Computed values

r2SCAN with HSE06 band edges predicts that a native calcium interstitial in Ca2Pt3O8 (R-3m) (remark: further charges may be stable) has a free-to-bound emission linewidth at 300 K (electron capture in charge state +1) of 0.38 eV. DFT (r2SCAN) gives the (11-2) Y5Ir2O12 surface (C2/m) (outermost layer O, subsurface IrO4) a vacuum work function of 4.57 eV.